a-InGaZnO (In:Ga:Zn = 10:1:1), O atom (bonded to 2 In and 1 Zn; 2.80 Å from the defect) at interstitial H (charge -1; as H on metal; nearest metals In at 1.8 Å, Zn at 2.2 Å, In at 2.8 Å, In at 3.2 Å and In at 3.2 Å) | r²SCAN (remark: not checked against measurements; a learned potential made the glass; usually not the lowest form at this charge; includes a lasting rearrangement of the glass; without the cell's charged background, about 0.2 eV higher per unit of positive charge; with the core hole its sign may differ) | initial-state O 1s binding-energy shift (relative to its element's mean in the defect-free film): -0.18 eV | initial-state O 1s binding-energy shift (relative to the same atom without the defect): -0.17 eV
indium zinc oxide (amorphous, 1 In per 3 Zn), O atom (bonded to 2 In and 2 Zn; 3.23 Å from the defect) at an O vacancy (charge 0; the missing O was bonded to 1 In and 3 Zn; nearest metals In at 1.7 Å, Zn at 1.8 Å, Zn at 2.1 Å, Zn at 2.5 Å and In at 3.3 Å) | r²SCAN (remark: not checked against measurements; a learned potential made the glass; it may ionize in a larger cell; with the core hole its sign may differ) | initial-state O 1s binding-energy shift (relative to its element's mean in the defect-free film): 0.03 eV | initial-state O 1s binding-energy shift (relative to the same atom without the defect): -0.13 eV
a-InGaZnO (In:Ga:Zn = 2:3:1), O atom (bonded to 2 In and 1 Ga; 3.00 Å from the defect) at an O vacancy holding two H (charge 0; as two H on metals; the missing O was bonded to 2 In and 2 Ga; nearest metals Ga at 2.2 Å, In at 2.3 Å, In at 2.4 Å, Ga at 2.5 Å and In at 3.4 Å) | r²SCAN (remark: not checked against measurements; a learned potential made the glass; with the core hole its sign may differ) | initial-state O 1s binding-energy shift (relative to its element's mean in the defect-free film): -0.05 eV | initial-state O 1s binding-energy shift (relative to the same atom without the defect): -0.03 eV
amorphous In-Ga-Zn oxide (In:Ga:Zn = 1:2:1), O atom (bonded to 3 In and 1 Ga; 3.71 Å from the defect) at an O vacancy with one H 3.9 Å away (charge -1; as H on metal; the missing O was bonded to 1 In and 2 Ga; the metals nearest to the vacant site are In at 1.4 Å, Ga at 1.7 Å, Zn at 2.2 Å, Ga at 2.8 Å and Zn at 3.6 Å) | r²SCAN (remark: not checked against measurements; a learned potential made the glass; metals trap two of the electrons, and in HSE06 such forms are almost never as stable as charge +1; without the cell's charged background, about 0.2 eV higher per unit of positive charge; with the core hole its sign may differ) | initial-state O 1s binding-energy shift (relative to its element's mean in the defect-free film): -0.13 eV | initial-state O 1s binding-energy shift (relative to the same atom without the defect): 0.14 eV